DFT results

| Crystal | Symmetry | Case | Theory | Work function [eV] |
|---|---|---|---|---|
| simple cubic Po | - | (311) surface plane, 8.0-Å-thick slab | PBEsol | 4.26 |
| In2PAs | P4/mmm | (110) surface plane, 13.9-Å-thick slab | PBEsol | 4.66 |
| Y2NiAl4Si2 | I4/mmm | (001) surface plane, 9.5-Å-thick slab | LDA | 3.03 |
| Nb5Au | Cmmm | (100) surface plane, 9.2-Å-thick slab | PBEsol | 4.57 |